GGA-PBEsol gives Cs2PbGeI6 (space group Fm-3m) (remark: doubtful) a mean electronic dielectric constant ε∞ of 8.102 and a static refractive index n(0) averaged over directions of 2.846. GGA-PBEsol gives RuPd2Ni3Si3 (space group Amm2) (+1.5% biaxial strain in the (001) plane) a maximum first-shell Si–neighbour separation r_max of 2.596 Å and a strain along the (001) plane normal of -1.790 %. GGA-PBE predicts that cubic AgAl5S8 (space group F-43m) (at 3 GPa) has a directional harmonic mean hole mass ⟨1/mh*⟩⁻¹ of 0.983 mₑ. PBE+D3 predicts that neighborite (NaMgF3) (uniaxial ε_[100] = +4.5%, ε⊥ = 0) (remark: doubtful) has a directional harmonic mean hole mass ⟨1/mh*⟩⁻¹ of 6.761 mₑ. LDA gives trigonal WNbS3Se (space group P3m1) a mean atomic volume of 18.3 A^3/atom. GGA-PBE gives monoclinic GeSn2N4 (space group Pm) (at 6 GPa) (remark: doubtful) a directional harmonic mean hole mass ⟨1/mh*⟩⁻¹ of 1.861 mₑ. LDA gives rhombohedral GeBiSbTe4 (space group R3m) a Voigt–Reuss–Hill shear modulus of 26.64 GPa, a Young's modulus (Voigt–Reuss–Hill average) of 65.94 GPa, an elastic constant C11 of 85.55 GPa, an elastic constant C12 of 22.74 GPa, an elastic constant C13 of 28.35 GPa and an elastic constant C33 of 53.75 GPa. r²SCAN gives monoclinic Pb8S7Se (space group P2/m) a mean atomic volume of 27.0 A^3/atom. PW91 predicts that trigonal MgCuSe2 (space group P3m1) (sheared by +3% between the [11-20] and [0001] axes) (remark: doubtful: it includes the strain energy of another functional's geometry) has a strain-induced change in total energy of 0.497 meV atom⁻¹. PET-OMAD-S+D3(BJ) (machine-learned potential) gives monoclinic Sc3In2Al3N8 (space group Cm) (Cm site ordering, fraction of unlike pairs = 50%) an E_form of -1.25 eV atom⁻¹. HSE06@PBE predicts that trigonal BeZnSeTe (space group P3m1) (+1.5% (0001) biaxial strain) has a theoretical band-gap energy of 2.11 eV. GGA-PBEsol gives tetragonal CsErSe4 (space group P4/nbm) (-1.6% [001] uniaxial strain) (remark: not the ground state) a mean atomic volume of 27.9 A^3/atom. r²SCAN gives C36 NbCo2 (at 20 GPa) a density of electronic states g(E) within roughly 0.4 eV on either side of the Fermi level of 1.299 states/eV per atom. r²SCAN predicts that InGaBiCl (space group P3m1) has a theoretical band-gap energy of 0.00 eV. GFN1-xTB (tight binding) gives hexagonal WMoS4 (space group P-6m2) (remark: doubtful: it relaxed to a cell whose proportions differ from the given one's by over 8%) a mean atomic volume of 17.3 A^3/atom. r2SCAN+rVV10 predicts that a 2D sheet of WSeTe (+2.4% equibiaxial in-plane strain) has a conduction band minimum below the vacuum level of 3.94 eV. vdW-DF-cx predicts that AgSbCl4 (space group C2/m) has a mean atomic volume of 27.0 A^3/atom. LDA predicts that monoclinic ZrTa2C3 (space group C2/c) has a density of electronic states g(E) within roughly 0.4 eV on either side of the Fermi level of 0.280 states/eV per atom and a relative energy vs. Immm ordering of -0.545 meV atom⁻¹. CHGNet 0.3.0 (machine-learned potential) predicts that orthorhombic MgZn3O4 (space group Amm2) has a mean atomic volume of 12.9 A^3/atom. LDA predicts that AuCuSn2 (space group Pnnm) (+2% uniaxial strain along [001]) has a mean atomic volume of 20.0 A^3/atom. LAK gives rhombohedral SnSi6C7 (space group R3m) a directional harmonic mean hole mass ⟨1/mh*⟩⁻¹ of 0.634 mₑ. LDA gives trigonal Ge2VBiS5 (space group P3m1) (at 6 GPa) a net magnetic moment μ of 0.22 μ_B/atom. GGA-PBEsol predicts that monoclinic Ag4PdCuSn2 (space group Pm) (+1.5% (001) biaxial strain) has an a of 5.064 Å, a cell parameter along the b axis of 4.719 Å, a cell length c of 5.763 Å, a crystallographic density Dx of 10.12 g cm⁻³, a mean nearest-neighbour distance of 2.824 Å and a shortest bond length from Sn to its first coordination sphere of 2.831 Å. HSE06@PBE predicts that monoclinic SnOSe (space group Cm) (remark: doubtful: the step to a band edge, which was taken from another method's bands, may not hold here) has a theoretical minimum direct band gap of 0.411 eV.